Simulation summary

Boltzmann equation in r2SCAN predicts that CaBeO₂ (P3₁21) has an off-diagonal fraction κOD/κL at room temperature (BTE, r2SCAN) of 5.07 %, a lattice thermal conductivity anisotropy ratio κ_max/κ_min at room temperature (BTE, r2SCAN) of 1.21, a smallest eigenvalue of the κL tensor at room temperature (r2SCAN-BTE) of 8.75 W/m·K, an average relative linewidth ⟨Γ/ω⟩ at room temperature from the r2SCAN phonon Boltzmann equation of 1.65 %, an average κL at room temperature (BTE, r2SCAN) of 9.36 W/m·K and a direction-averaged κL (r2SCAN, 300 K, 20 nm grains) of 3.6 W/m·K.

Boltzmann equation in r2SCAN gives Si₂BP (I-42d) an off-diagonal fraction κOD/κL at room temperature (BTE, r2SCAN) of 0.28 %, a lattice thermal conductivity anisotropy ratio κ_max/κ_min at room temperature (BTE, r2SCAN) of 1.02, a smallest eigenvalue of the κL tensor at room temperature (r2SCAN-BTE) of 161.36 W/m·K, an average relative linewidth ⟨Γ/ω⟩ at room temperature from the r2SCAN phonon Boltzmann equation of 0.19 %, an average κL at room temperature (BTE, r2SCAN) of 162.56 W/m·K and a direction-averaged κL (r2SCAN, 300 K, 20 nm grains) of 15.5 W/m·K.